Computed values

Task: estimate the DFT-HSE06 result for a Tb-on-K substitution in CsKZrS3 in No. 15 (remark: further charges may be stable; 4f levels left out).
Answer: transition level above valence band (+2/+1) 2.30 eV and transition level below conduction band (+2/+1) 0.70 eV

Q: What does DFT-r2SCAN give for a vacancy on the Zn sublattice paired with an Ag-on-Zn substitution in zinc-blende ZnS (remark: Ag_Zn–v_Zn can rearrange into a lower defect)?
A: The transition level above valence band (-1/-2) is 0.72 eV and the transition level above valence band (-2/-3) is 1.52 eV.